Computed values

At the r2SCAN level, Zr4NiZn (space group No. 97) shows a calculated density of 7.08 g/cm³, a ΔE vs. competing phases of 41 meV/atom, an E_coh of 5.03 eV per atom and a DOS(EF) of 1.14 per eV per atom.

At the PBE force theorem, Monte Carlo level, Heusler TiMnCo2 (space group Fm-3m) (transition: Curie) shows a TC (magnetic force theorem) of 967 K.

At the PBE+U level, CsMnVO4 (space group No. 166) shows a calculated electronic band gap of 3.43 eV.

According to r2SCAN+U, KVWF6 (space group No. 8) has an atomic volume of 15.6 A^3/atom.